{"formula": "threefold-coordinated As with a dangling bond (bonded to one Al, one Ga and one In) near the interface of Al2O3 on As-terminated (001) In0.5Ga0.5As", "case": "in the In0.5Ga0.5As, 1.1 Å away from interface 1 with Al2O3, top (001) face, arsenic termination", "xc": "HISS", "remark": "one site in one model; shallow levels aren't counted", "equilibrium trap charge state with the Fermi level at Ev of In0.5Ga0.5As [e]": 1, "equilibrium charge state with EF at the conduction band edge of In0.5Ga0.5As [e]": -1}